Simulation summary

Ga0.35Sc0.65TaO4 (#13), random solid solution by r²SCAN => average first-neighbour Ga–O interatomic distance 2.01 Å, average first-neighbour Sc–O interatomic distance 2.11 Å
calcite-type InBO3 (#167), indium vacancy by r2SCAN with HSE06 band edges (remark: further charges may be stable) => no. of unpaired electrons for defect charge +1 0.00, no. of unpaired electrons for defect charge -2 1, no. of unpaired electrons for defect charge -3 0.00